| Crystal | Space group | Functional | Heat of formation [eV atom⁻¹] |
|---|---|---|---|
| TaFe3 | Pm-3m | MACE-MPA-0 (machine-learned potential) | -0.04 |